DFT results

At the r2SCAN level, Sm3CuSiS7 in P63, No. 173 shows a nearest neighbours (Si–S) of 2.10 Å, a nearest neighbours (Cu–S) of 2.24 Å and a nearest neighbours (Sm–S) of 2.81 Å. According to r2SCAN, Tl6TeO6 in R-3, No. 148 has a nearest neighbours (Te–O) of 1.95 Å and a nearest neighbours (Tl–O) of 2.47 Å.